Calculated properties

Crystal, Symmetry, System, Method, Result
lithium orthovanadate, "Pmn21, no. 31", "O 1s core level, reference: IrO2, in space group 136", r2SCAN, E_B referred to the valence-band maximum (VBM) 527.75 eV; shift in binding energy -2.25 eV; ΔBE (initial-state contribution) -4.05 eV; core-hole screening contribution to the binding energy shift 1.80 eV
barium magnesium disilicate, "P-421m, no. 113", Si 2p3/2 core level, HSE06, E_B referred to the valence-band maximum (VBM) 98.08 eV
Ba4MnO8Ru, "Cmmm, no. 65", O 1s core level, r²SCAN+U, E_B referred to the valence-band maximum (VBM) 528.52 eV
B-tantala, "C2/c, no. 15", "Ta 4f core level, reference: tantalum, in space group 229", r2SCAN, E_B referred to the valence-band maximum (VBM) 23.54 eV; shift in binding energy 1.94 eV; ΔBE (initial-state contribution) 0.17 eV; core-hole screening contribution to the binding energy shift 1.77 eV
orthorhombic bismuth metasilicate, "Cmc21, no. 36", Bi 4f7/2 core level, HSE06, E_B referred to the valence-band maximum (VBM) 155.36 eV
BTO, "Amm2, no. 38", Ba 3d5/2 core level, HSE06, E_B referred to the valence-band maximum (VBM) 772.47 eV
Ag2O12P4Sr, "P4/nbm, no. 125", "O 1s core level, reference: IrO2, in space group 136", r2SCAN, E_B referred to the valence-band maximum (VBM) 531.13 eV; shift in binding energy 1.13 eV; ΔBE (initial-state contribution) -1.67 eV; core-hole screening contribution to the binding energy shift 2.80 eV
O5Si2Sr, "Cmce, no. 64", Si 2p3/2 core level, HSE06, E_B referred to the valence-band maximum (VBM) 99.61 eV
MgZn7O8, Cm, Mg 2p3/2 core level, HSE06, E_B referred to the valence-band maximum (VBM) 47.14 eV
RbTmO2, R-3m, O 1s core level, HSE06, E_B referred to the valence-band maximum (VBM) 525.98 eV
PbS, Cmcm, "S 2p core level, reference: 2H-TaS2, in space group 194", r2SCAN, E_B referred to the valence-band maximum (VBM) 160.27 eV; shift in binding energy -0.54 eV; ΔBE (initial-state contribution) -0.56 eV; core-hole screening contribution to the binding energy shift 0.03 eV
lithium oxide, "Pnma, no. 62", "Li 1s core level, reference: lithium, in space group 229", r2SCAN, E_B referred to the valence-band maximum (VBM) 53.00 eV; shift in binding energy -1.70 eV; ΔBE (initial-state contribution) -3.93 eV; core-hole screening contribution to the binding energy shift 2.23 eV
Mg2N3P, "Cmc21, no. 36", P 2p3/2 core level, HSE06, E_B referred to the valence-band maximum (VBM) 130.66 eV
anatase titanium dioxide, "I41/amd, no. 141", Ti 2p3/2 core level, HSE06, E_B referred to the valence-band maximum (VBM) 455.28 eV
hafnium trisulfide, "P21/m, no. 11", "Hf 4f core level, reference: hafnium, in space group 194", r2SCAN, E_B referred to the valence-band maximum (VBM) 14.95 eV; shift in binding energy 0.75 eV; ΔBE (initial-state contribution) -0.17 eV; core-hole screening contribution to the binding energy shift 0.92 eV
FNSi, "Pmn21, no. 31", "N 1s core level, reference: TiN, in space group 225", r2SCAN, E_B referred to the valence-band maximum (VBM) 396.37 eV; shift in binding energy -0.80 eV; ΔBE (initial-state contribution) -3.20 eV; core-hole screening contribution to the binding energy shift 2.40 eV